Computed values

[MACE-MPA-0 (machine-learned potential)] Li2NbBiO6 [R-3] (remark: without LO-TO splitting): highest zone-center phonon = 711 cm-1
[PET-OMAD-S (machine-learned potential)] CdHgSTe [P3m1, no. 156] (remark: without LO-TO splitting): highest zone-center phonon = 237 cm-1
[PET-MAD-S 1.6+D3(BJ) (machine-learned potential)] InGa2Al2As5 [R3m, no. 160] (remark: without LO-TO splitting): highest zone-center phonon = 381 cm-1
[r2SCAN] Na3Ag2Cl5 [Immm, no. 71] (remark: without LO-TO splitting): highest zone-center phonon = 221 cm-1
[EAM (force field)] TiMoAl6 [C2/m, no. 12] (remark: doubtful: it relaxed to a cell whose proportions differ from the given one's by over 8%; without LO-TO splitting): highest zone-center phonon = 281 cm-1
[MACE-MPA-0 (machine-learned potential)] ScInN2 [C2/m, no. 12] (remark: without LO-TO splitting): highest zone-center phonon = 541 cm-1
[PET-MAD-S 1.6 (machine-learned potential)] TiHfCN [P4/mmm] (remark: without LO-TO splitting): highest zone-center phonon = 579 cm-1
[EAM (force field)] Ag2CuAl2 [Immm] (remark: doubtful: it relaxed to a cell whose proportions differ from the given one's by over 8%; without LO-TO splitting): highest zone-center phonon = 275 cm-1
[MACE-MPA-0 (machine-learned potential)] AuCu2Al [Pmmm, no. 47] (remark: without LO-TO splitting): highest zone-center phonon = 253 cm-1
[MACE-MPA-0 (machine-learned potential)] Hf2NbTi2C5 [Imm2, no. 44] (remark: without LO-TO splitting): highest zone-center phonon = 640 cm-1
[PET-OMat-S (machine-learned potential)] Ni2GeSi [P2_1, no. 4] (remark: without LO-TO splitting): highest zone-center phonon = 356 cm-1
[MACE-MPA-0+D3(BJ) (machine-learned potential)] ScNbN2Br2 [Pmm2, no. 25] (remark: without LO-TO splitting): highest zone-center phonon = 540 cm-1